Calculated properties

| compound | symmetry | case | method | result |
|---|---|---|---|---|
| MgSc4PtCu2 (10-10) | R-3m, #166 | 6.7-Å-thick slab | r²SCAN+D3(BJ)-ATM | density of electronic states g(E) within roughly 0.2 eV on either side of the Fermi level 0.824 states/eV per atom |
| YMn6Ge6 | P6/mmm | (10-11) surface, 3.9 Å film | DFT-r2SCAN | density of electronic states g(E) within roughly 0.2 eV on either side of the Fermi level 0.489 states/eV per atom; spin polarization near E_F 22.73 %; largest local spin magnetic moment μ_spin 4.086 Bohr magnetons |
| NbSn2S4Se2 | C2/m | sheet, 3 layers | HISS | density of electronic states g(E) within roughly 0.2 eV on either side of the Fermi level 0.140 states/eV per atom |
| Ta8Pt (001) | Fmmm, #69 | 13.6-Å-thick slab | DFT-HSE06 | density of electronic states g(E) within roughly 0.2 eV on either side of the Fermi level 0.768 states/eV per atom |
| YRh2B2C | - | (100) film, roughly 8 angstroms thick | DFT-HSE06 | density of electronic states g(E) within roughly 0.2 eV on either side of the Fermi level 0.212 states/eV per atom |
| platinum monoboride (PtB) | P-3m1, #164 | - | r²SCAN+SOC | density of electronic states g(E) within roughly 0.2 eV on either side of the Fermi level 0.086 states/eV per atom |
| Ta3In (110) | P4/mmm, #123 | 9.6-Å-thick slab | SG4 | density of electronic states g(E) within roughly 0.2 eV on either side of the Fermi level 0.824 states/eV per atom |
| Co6Al5Ge (010) | Cmmm, #65 | 6.0-Å-thick slab | BEEF-vdW | density of electronic states g(E) within roughly 0.2 eV on either side of the Fermi level 0.731 states/eV per atom; largest local spin magnetic moment μ_spin 0.000 Bohr magnetons |